{"formula": "Mg3Rh4Ga", "sg": "R-3m", "xc": "r2SCAN", "ΔH_f [eV/atom]": -0.61}
{"formula": "TlSr2RuO6", "sg": "C2/m", "xc": "r2SCAN", "ΔH_f [eV/atom]": -1.92}
{"formula": "C8H24InPSi2", "sg": "P-1", "xc": "r2SCAN+rVV10", "ΔH_f [eV/atom]": -0.20}
{"formula": "Y2ScRh", "sg": "Imm2", "xc": "r2SCAN", "ΔH_f [eV/atom]": -0.46}
{"formula": "WMoRuIr", "sg": "Pmmm", "xc": "r2SCAN", "ΔH_f [eV/atom]": -0.13}
{"formula": "Cu3Zn3(AsO4)4", "sg": "P21/c", "xc": "r2SCAN+U", "ΔH_f [eV/atom]": -1.39}
{"formula": "La3Ga4Ge4", "sg": "P2/m", "xc": "r2SCAN", "ΔH_f [eV/atom]": -0.70}
{"formula": "ScPd3Sn", "sg": "Cmcm", "xc": "r2SCAN", "ΔH_f [eV/atom]": -0.81}
{"formula": "Sr3HfRuO7", "sg": "I4mm", "xc": "r2SCAN", "ΔH_f [eV/atom]": -2.85}
{"formula": "Cs2Ag2PaTe4", "sg": "C2/m", "xc": "r2SCAN+rVV10", "ΔH_f [eV/atom]": -0.96}
{"formula": "RbCdGeP2", "sg": "P-1", "xc": "r2SCAN+rVV10", "ΔH_f [eV/atom]": -0.36}
{"formula": "La6Ni3Cu", "sg": "P21/m", "xc": "r2SCAN", "ΔH_f [eV/atom]": -0.16}